Formula & Symmetry & Theory & Remark & Result \\
\hline
Ga₂TeS₂ & P1, No. 1 & DFT (LDA) & - & directionally averaged hole effective mass (harmonic mean) 0.916 m₀ \\
Ga2AlInO6 & Cm & AM05 & doubtful & directionally averaged hole effective mass (harmonic mean) 3.443 m₀ \\
AlGaInAs₃ & Pm, No. 6 & DFT (PBEsol) & - & directionally averaged hole effective mass (harmonic mean) 0.084 m₀; In₂AlAs₃–Ga₂AlAs₃ mixing energy (Pm endmembers as reference) 7.110 meV atom⁻¹ \\
Al₄YN₅ & C2/m, No. 12 & DFT (PBEsol) & - & directionally averaged hole effective mass (harmonic mean) 0.506 m₀ \\
Ga₃ScO₆ & R3, No. 146 & DFT (LDA) & doubtful & directionally averaged hole effective mass (harmonic mean) 2.253 m₀ \\
In₂SeS & P-3m1, No. 164 & optB86b-vdW & - & directionally averaged hole effective mass (harmonic mean) 0.168 m₀ \\
NaSbSSe & R3m, No. 160 & DFT (PBE) & doubtful & directionally averaged hole effective mass (harmonic mean) 0.698 m₀ \\
SiGeO₄ & P6₃, No. 173 & AM05 & - & directionally averaged hole effective mass (harmonic mean) 2.158 m₀ \\